Au₂PbSb₂ (C2/m) was studied in DFT-PBEsol, where its lattice parameter a equals 7.194 Å, its b-axis length equals 4.162 Å, its unit cell dimension c equals 8.520 Å, its crystallographic density Dx equals 11.45 g cm⁻³, its mean nearest-neighbour distance equals 2.814 Å and its mean nearest-neighbour (NN) distance of lead for a coordination number of 6 equals 2.939 Å.

MgTiN₂ (R3̄m) ((0001)-plane biaxial strain: +2%) was studied in hybrid DFT (HSE06), where its lattice parameter a equals 3.058 Å, its unit cell dimension c equals 14.80 Å, its crystallographic density Dx equals 4.164 g cm⁻³, its mean nearest-neighbour distance equals 2.123 Å, its minimum first-shell coordination distance d_min of Ti equals 2.090 Å and its d_max from Ti to its first coordination shell equals 2.090 Å.

MgAg₂SiS₄ (I4̄2m) was studied in DFT (r2SCAN), where its lattice parameter a equals 5.468 Å, its unit cell dimension c equals 11.61 Å, its crystallographic density Dx equals 3.793 g cm⁻³, its mean nearest-neighbour distance equals 2.283 Å, its minimum first-shell coordination distance d_min of S equals 2.139 Å and its d_max from S to its first coordination shell equals 2.139 Å.

Within DFT (r2SCAN), RuAl2 (I4/mmm) (-2.25% uniaxial strain along [110]) is found to have a lattice parameter a of 3.091 Å, a unit cell dimension c of 8.518 Å, a crystallographic density Dx of 6.329 g cm⁻³, a mean nearest-neighbour distance of 2.545 Å, a minimum first-shell coordination distance d_min of Ru of 2.545 Å and a d_max from Ru to its first coordination shell of 3.091 Å. Experiment gives unstrained RuAl2 (Fddd) a density of 6.206 g/cm³ (X-ray).

VWCN (P3m1) (+0.8% uniaxial strain along [11-20]) was studied in DFT (r2SCAN), where its lattice parameter a equals 2.839 Å, its unit cell dimension c equals 5.483 Å, its crystallographic density Dx equals 11.25 g cm⁻³, its mean nearest-neighbour distance equals 2.126 Å, its minimum first-shell coordination distance d_min of N equals 2.131 Å and its d_max from N to its first coordination shell equals 2.158 Å.

Within DFT (r2SCAN), MgPd₂Ag (C2/m) is found to have a lattice parameter a of 5.893 Å, a b-axis length of 5.888 Å, a unit cell dimension c of 3.645 Å, a crystallographic density Dx of 9.057 g cm⁻³, a mean nearest-neighbour distance of 2.767 Å and a mean nearest-neighbour (NN) distance of silver for a coordination number of 12 of 2.827 Å.

InGaAl2P4 (Amm2) was studied in DFT (r2SCAN), where its lattice parameter a equals 3.943 Å, its b-axis length equals 7.903 Å, its unit cell dimension c equals 11.14 Å, its crystallographic density Dx equals 3.466 g cm⁻³, its mean nearest-neighbour distance equals 2.387 Å and its mean nearest-neighbour (NN) distance of aluminum for a coordination number of 4 equals 2.381 Å.

Within DFT (r2SCAN), ScHfAl₄ (F4̄3m) is found to have a lattice parameter a of 7.484 Å, a crystallographic density Dx of 5.250 g cm⁻³ and a mean nearest-neighbour distance of 2.796 Å.